Crystal; System; Theory; Remark; Activation energy of the vacancy hop relative to Ir's own (barrier difference less binding) [eV]
Sb on Ir's site in amorphous Ir45Ta55; mean over sites; RPBE on r2SCAN geometries; "the same calculation in r2SCAN missed its lab check; a learned potential made the glass; only 2 sites gave a value; sites were chosen for an easy hop of the host's atom"; -0.95